Calculated properties

| compound | symmetry | theory | volume [Å³ per atom] |
|---|---|---|---|
| InSc2YN4 | P2/m | PET-OMat-S+D3(BJ) (machine-learned potential) | 12.4 |
| NiV2Ta3 | Cmmm | GGA-PBEsol | 14.8 |
| Ir3Se2Te4 | C2/m | r²SCAN | 22.6 |
| Ta3NbNi12 | Immm | MACE-MPA-0 (machine-learned potential) | 12.5 |